Calculated properties

Cu3Sn in P6_3/mmc, hexagonal, (0001) facet, 8.6 Å film by r2SCAN+D3(BJ) => electronic density of states near the Fermi level (within about 0.2 eV) 0.270 states/eV per atom
Zr2Rh in I4/mcm by PBEsol => E_form -0.57 eV/atom
LuIn2GaO6 in R3, F substituting for O (site 1 of 2), 1 in 24 by r²SCAN (remark: doubtful: it includes the strain energy of another functional's geometry) => substitutional energy 0.45 eV
SnSi2Ge3 in P3m1, trigonal, (11-20) facet, 6.1 Å film, hydrogen-capped by LDA (remark: doubtful: it includes the strain energy of another functional's geometry) => surface energy γ relative to the bulk crystal and gas-phase H2 0.081 J m⁻²
Ti2HgC2 in P4mm, tetragonal by PBEsol => electronic density of states near the Fermi level (within about 0.4 eV) 0.315 states/eV per atom
HfZrN2I2 in R3m, sheet, 2 layers by HSEsol => theoretical bandgap energy 1.50 eV
rocksalt ZnO in Fm-3m, cubic, (001) facet, 8.5 Å film by PBE => EA 4.34 eV [experiment: ZnO (P63mc): electron affinity 4.45 eV]
Fe2Ni in Cmme, orthorhombic by LDA (remark: doubtful: it includes the strain energy of another functional's geometry) => E_form 0.05 eV/atom
antifluorite Li2Se by HSE06 => theoretical largest energy gap near the Fermi level 3.841 eV, theoretical E_LUMO − E_HOMO 3.841 eV
PtPdSi2 in Pmn2_1, orthorhombic, (010) facet, 5.5 Å film by vdW-DF => electronic density of states near the Fermi level (within about 0.2 eV) 0.585 states/eV per atom
ordered AlAs0.5Sb0.5 in P3m1, trigonal, neutral V_Sb, 36-atom cell, from the pure elements by PBEsol => ΔEf 2.75 eV
ordered Mg0.5Zn0.5Te in R3m, rhombohedral by revPBE => cell volume per atom 32.9 Å³/atom
ordered GaP0.4As0.6 in Imm2, orthorhombic, (100) facet, 5.9 Å film by PBEsol => EA 4.95 eV
SnMgO2 in P21/m, neutral Sn interstitial, 32-atom cell, from the pure elements by PBEsol => ΔEf 2.35 eV
ordered Si0.5Sn0.5 in F-43m, cubic by r²SCAN => G_VRH 41.65 GPa, Young's modulus (Voigt–Reuss–Hill average) 102.8 GPa, elastic constant C11 104.6 GPa, elastic constant C12 44.20 GPa, elastic constant C44 51.66 GPa, Poisson's ratio (Voigt–Reuss–Hill average) 0.234
TiSi2C3 in I-4m2, tetragonal, neutral C_Si, 54-atom cell, from the pure elements by optB88-vdW (remark: doubtful: it includes the strain energy of another functional's geometry) => ΔEf 3.72 eV
Co23B6 in Fm-3m, cubic, Ni_Co (next to 4 Co), 1 in 23 by PBE => electronic density of states near the Fermi level (within about 0.4 eV) 1.091 states/eV per atom, spin polarisation near the Fermi level -56.50 %, total spin magnetic moment of the cell 27.08 μB, largest on-site spin moment 1.887 μB
TaAg4W3 in Im-3m, cubic by PBE => theoretical bandgap energy 0.00 eV
AlN, O_N, 5.56% O by PBEsol (remark: doubtful) => total spin magnetic moment of the cell 0.481 μB, largest on-site spin moment 0.026 μB
TaNbVC3 in P-6, hexagonal by PBEsol => theoretical bandgap energy 0.00 eV
ordered Si0.75Ge0.25O2 in C2, monoclinic, neutral V_Si (site 2 of 2), 24-atom cell by PBE => mean outward displacement of first-shell atoms from the defect site -0.165 Å, maximum host-atom displacement 0.508 Å
Sb2Te3 in R-3m, rhombohedral, sheet, 1 layer by PBE+D4+SOC (remark: doubtful: it includes the strain energy of another functional's geometry) => E_form -0.03 eV/atom
NbW2SnS8 in P-6m2, hexagonal, neutral V_S (site 1 of 4), 36-atom cell, from the pure elements by rev-vdW-DF2 => ΔEf 3.88 eV
Cs2RbAgF6 in Fm-3m, cubic, neutral V_Ag, 40-atom cell by LDA (remark: doubtful: the average over energy may be far from the value at the Fermi level itself, and can even change the other way) => electronic density of states near the Fermi level (within about 0.4 eV) 0.581 states/eV per atom